HSE06 hybrid DFT gives a neutral Cd interstitial in CdZn2Se3 [I-4m2] (30-atom cell) a theoretical width of the largest electronic gap close to EF of 1.097 eV and a theoretical gap between the highest occupied and lowest unoccupied levels of 0.974 eV.

DFT (PBEsol) predicts that tetragonal ordered SrZr0.5Ti0.5O3 [I4/m] has a theoretical width of the largest electronic gap close to EF of 2.666 eV and a theoretical gap between the highest occupied and lowest unoccupied levels of 2.666 eV.

HSE06 hybrid DFT predicts that the neutral H interstitial in trigonal sodium strontium vanadium fluoride NaSrVF6 [P312] (27-atom host supercell) (remark: doubtful) has a theoretical width of the largest electronic gap close to EF of 2.822 eV.

r2SCANh gives monoclinic ordered Mg0.5Cd0.5S0.5Se0.5 [Cm] a theoretical width of the largest electronic gap close to EF of 2.727 eV and a theoretical gap between the highest occupied and lowest unoccupied levels of 2.727 eV.